Simulation summary

- LuBiS3(001) surface (space group C2/m): r2SCAN+rVV10 semilocal ionisation energy 6.84 eV, semilocal electron affinity 4.82 eV
- LiMg10O9(OH)F2(0001) surface (space group R-3m), against: CdTe: r2SCAN+rVV10 semilocal ionisation energy 8.38 eV, semilocal electron affinity 3.01 eV
- InGaS3(010) surface (space group Pnnm): r2SCAN+rVV10 semilocal ionisation energy 6.97 eV, semilocal electron affinity 4.76 eV
- BaSr4O5 (space group R-3m), (10-14) surface: r2SCAN meta-GGA semilocal ionisation energy 2.63 eV, semilocal electron affinity -0.80 eV
- Cs2CaLu4Te8(100) surface (space group Pmma): r2SCAN+rVV10 semilocal ionisation energy 1.16 eV, semilocal electron affinity -0.13 eV
- Mg9CdZn10O20(001) surface (space group Pm): r2SCAN+rVV10 semilocal ionisation energy 6.62 eV, semilocal electron affinity 4.37 eV
- 2H-YCuO2 (space group P63/mmc), (10-10) surface, against: GaAs: r2SCAN+rVV10 semilocal ionisation energy 5.09 eV, semilocal electron affinity 2.15 eV
- tungstia(010) surface (space group Pnma): r2SCAN+rVV10 semilocal ionisation energy 9.00 eV, semilocal electron affinity 7.24 eV; vs measured: WO3 (P21/c): electron affinity = 6.4 eV
- CrW2Mo2O15 (space group P-1), (001) surface: r2SCAN+rVV10 (remark: the crystal distorts in a learned potential) semilocal ionisation energy 8.91 eV, semilocal electron affinity 6.75 eV
- HgOS(100) surface (space group P21): r2SCAN+rVV10 (remark: a learned potential puts a cut that couldn't be used 0.21 J/m² lower; the crystal distorts in a learned potential) semilocal ionisation energy 6.52 eV, semilocal electron affinity 5.25 eV
- thallic chloride(013) surface (space group Pnnm): r2SCAN+rVV10 semilocal ionisation energy 8.32 eV, semilocal electron affinity 6.61 eV
- Cs2Pb2O3(110) surface (space group P-1): r2SCAN meta-GGA (remark: about 0.6 eV more on a face of like energy) semilocal ionisation energy 3.45 eV, semilocal electron affinity 0.69 eV
- beryllium difluoride(0001) surface (space group R-3m): r2SCAN+rVV10 semilocal ionisation energy 10.43 eV, semilocal electron affinity 1.42 eV
- GeSi2O6(100) surface (space group P42/mnm), against: GaAs: r2SCAN+rVV10 (remark: about 0.8 eV less on a face of like energy) semilocal ionisation energy 8.74 eV, semilocal electron affinity 4.04 eV
- Ba2ZnTeO6 (space group Fm-3m), (111) surface, against: water: r2SCAN+rVV10 (remark: about 1.4 eV more on a face of like energy) semilocal ionisation energy 5.07 eV, semilocal electron affinity 3.44 eV
- Zn2SnSiAs4(110) surface (space group I-4), against: TiO2: r2SCAN+rVV10 semilocal ionisation energy 5.19 eV, semilocal electron affinity 4.16 eV
- PbHfO4 (space group Cmmm), (010) surface: r2SCAN+rVV10 semilocal ionisation energy 7.74 eV, semilocal electron affinity 6.24 eV
- Bi2Mo5O18(001) surface (space group C2): r2SCAN+rVV10 semilocal ionisation energy 9.21 eV, semilocal electron affinity 6.62 eV
- LiMg2Cd2AlTe6 (space group C222), (101) surface: r2SCAN+rVV10 semilocal ionisation energy 5.87 eV, semilocal electron affinity 3.54 eV
- CsKPtTe3 (space group P-1), (001) surface: r2SCAN+rVV10 (remark: about 0.4 eV more on a face of like energy) semilocal ionisation energy 2.99 eV, semilocal electron affinity 2.13 eV
- CsNaAl2Te2S2 (space group C2/c), (11-1) surface, against: water: r2SCAN+rVV10 (remark: a learned potential puts a cut that couldn't be used 0.18 J/m² lower) semilocal ionisation energy 5.02 eV, semilocal electron affinity 2.55 eV
- Sn3GeS8(0001) surface (space group P-3m1): r2SCAN+rVV10 semilocal ionisation energy 6.91 eV, semilocal electron affinity 5.53 eV
- orthorhombic dibarium silicate(001) surface (space group Pnma): r2SCAN meta-GGA semilocal ionisation energy 4.34 eV, semilocal electron affinity -1.06 eV
- manganese(IV) oxide(301) surface (space group Pnma): r2SCAN+rVV10 semilocal ionisation energy 7.46 eV, semilocal electron affinity 6.66 eV; vs measured: MnO2 (β, P42/mnm): electron affinity = 5.29 eV (pyrolytic, n-type, high vacuum after heat treatment)
- MgHgS2(001) surface (space group P-4m2): r2SCAN+rVV10 semilocal ionisation energy 6.43 eV, semilocal electron affinity 5.48 eV
- aluminum fluoride oxide(001) surface (space group Pnma), atoms: as cut: r2SCAN+rVV10 semilocal ionisation energy 5.54 eV, semilocal electron affinity -0.60 eV
- AgGa11O12F12(100) surface (space group C2): r2SCAN+rVV10 semilocal ionisation energy 8.56 eV, semilocal electron affinity 7.33 eV
- Sc2TiO5 (space group Cmcm), (110) surface, against: GaAs: r2SCAN meta-GGA semilocal ionisation energy 6.69 eV, semilocal electron affinity 3.00 eV
- CsKLiCuTe2(001) surface (space group P-4m2): r2SCAN meta-GGA semilocal ionisation energy 1.35 eV, semilocal electron affinity -0.05 eV
- RbClO4 (space group P6222), (10-10) surface: r2SCAN+rVV10 semilocal ionisation energy 7.63 eV, semilocal electron affinity 1.30 eV
- Cd4(SH)S3Cl(001) surface (space group P21/m): r2SCAN+rVV10 semilocal ionisation energy 6.26 eV, semilocal electron affinity 4.31 eV
- Ni4MnRe2As4TeO26(0001) surface (space group P3): r2SCAN+U+rVV10 semilocal ionisation energy 9.24 eV, semilocal electron affinity 6.73 eV